Simulation summary

* diffusion of the interstitial F along the Σ3 (111)[1-10] symmetric tilt grain boundary in CsCl-type RhAl: r2SCAN (remark: not checked against measurements) E_seg relative to the same defect in bulk RhAl (negative = bound) -1.99 eV